DFT results

[r2SCAN] ZnTe (F-43m), Na_i at the Te-terminated core of the 30° Shockley partial, b = (1/6)⟨112⟩, line along ⟨110⟩, gliding on (111), most stable core structure found, 17.3 Å of dislocation line per defect: shortest bond length of Na at the dislocation core in the +1 charge state = 2.98 Å, Löwdin atomic charge of Na at the dislocation core (defect charge state +1) = 0.58 e, separation between the most favourable binding site and the centre of the dislocation core in charge state +1 = 2.8 Å, ΔV/V (Voronoi) of its most favorable site in the clean core (q = +1) = 1.4 %